Calculations on a freestanding Hf0.5Zr0.5O2 membrane with (010) faces and 6 cation layers, derived from the polar oIII polymorph (Pca2_1) (polar c axis, alternating Hf and Zr planes, 2 O adsorbed as peroxide on each surface per 27 Å² cell) with r2SCAN+rVV10 (remark: not checked against measurements) yield an average cation Bader charge in cation layer 1 from the surface (averaged over both surfaces) of 2.59 e, an average cation Bader charge in cation layer 2 from the surface (averaged over both surfaces) of 2.67 e and an average cation Bader charge in cation layer 3 from the surface (averaged over both surfaces) of 2.67 e.
With r2SCAN+rVV10, we obtain for a free-standing TiO2(100) thin film (rutile, P42/mnm, 8 cation layers) (clean slab) (remark: not checked against measurements) an average cation Bader charge in cation layer 1 from the surface (averaged over both surfaces) of 2.28 e, an average cation Bader charge in cation layer 2 from the surface (averaged over both surfaces) of 2.35 e, an average cation Bader charge in cation layer 3 from the surface (averaged over both surfaces) of 2.36 e and an average cation Bader charge in cation layer 4 from the surface (averaged over both surfaces) of 2.36 e.
With r2SCAN+rVV10, we obtain for a free-standing (-111) slab of monoclinic (P21/c) ZrO2 with 5 cation layers (each face with 4 extra O in peroxide form per 44 Å² surface cell) (remark: not checked against measurements) an average cation Bader charge in cation layer 1 from the surface (averaged over both surfaces) of 2.63 e, an average cation Bader charge in cation layer 2 from the surface (averaged over both surfaces) of 2.67 e and an average cation Bader charge in cation layer 3 from the surface (averaged over both surfaces) of 2.68 e.
Calculations on a free-standing (110) film of 8 cation layers cut from monoclinic (P21/c) HfO2 (at +1.5% biaxial strain, bare) with r2SCAN+rVV10 (remark: not checked against measurements) yield an average cation Bader charge in cation layer 1 from the surface (averaged over both surfaces) of 2.58 e, an average cation Bader charge in cation layer 2 from the surface (averaged over both surfaces) of 2.64 e, an average cation Bader charge in cation layer 3 from the surface (averaged over both surfaces) of 2.65 e and an average cation Bader charge in cation layer 4 from the surface (averaged over both surfaces) of 2.65 e.